crystal; symmetry; theory; result
CdAl₂SeS₃; P1; DFT-r2SCAN; "electron effective mass in a direction tilted 4 degrees from the perpendicular to the ab plane 0.36 m₀; effective electron mass m*e (⊥ to that direction) 0.25 m₀"
C₁₂H₁₀AgN₅O₃; P1̄; r²SCAN+rVV10; "conduction-band effective mass at 15° from [101] 9.9 m₀; conduction-band effective mass at 11° from [101̄] 26 m₀; electron effective mass m* along a direction tilted 7° from the reciprocal axis b* 38 m₀"
Cs₃Tl₂I₃Br₂; I4/mmm; r²SCAN+rVV10; "ab-plane effective electron mass 0.51 m₀; electron m* (∥ c) 0.47 m₀"
Zr(NH₂)₂F₂; C2/m; r²SCAN+rVV10; "electron effective mass along [010] 0.42 m₀; conduction-band effective mass at 29° from [101] 4.1 m₀"
LiMg₄Os₂H₁₃; P6₃/mmc; DFT-r2SCAN; "ab-plane effective electron mass 0.90 m₀; electron m* (∥ c) 1.0 m₀"
Li₂CeCoH₈; P3̄m1; DFT-r2SCAN; "ab-plane effective electron mass 0.93 m₀; electron m* (∥ c) 0.60 m₀"
CF4; C2/c; r²SCAN+rVV10; "electron effective mass in a direction tilted 13 degrees from the c axis 0.66 m₀; effective electron mass m*e (⊥ to that direction) 0.67 m₀"
Li3MnH7; Cm; DFT-r2SCAN; "conduction-band effective mass at 4° from [101̄] 1.1 m₀; electron eff. mass (23° off the (100) normal) 1.5 m₀"
Bi2ScGaO6; P21/c; DFT-r2SCAN; "electron effective mass in a direction tilted 8 degrees from the c axis 0.48 m₀; electron eff. mass (8° off the (100) normal) 0.93 m₀; electron effective mass along [010] 1.2 m₀"
C7H11Cl3O; P-1; r²SCAN+rVV10; "electron eff. mass (6° off the (100) normal) 3.4 m₀; conduction-band effective mass at 14° from [011] 11 m₀; conduction-band effective mass at 18° from [011̄] 18 m₀"
Rb₃Ca₂UO₆; C2/m; r²SCAN+U; "conduction-band effective mass at 16° from [101̄] 3.9 m₀; conduction-band effective mass at 9° from [101] 5.1 m₀; electron effective mass along [010] 6.3 m₀"
RbH₂I₃O₉; P1; DFT-r2SCAN; "conduction-band effective mass at 5° from [101̄] 0.96 m₀; conduction-band effective mass at 18° from [111] 7.4 m₀; electron effective mass m* along a direction tilted 16° from the reciprocal axis b* 12 m₀"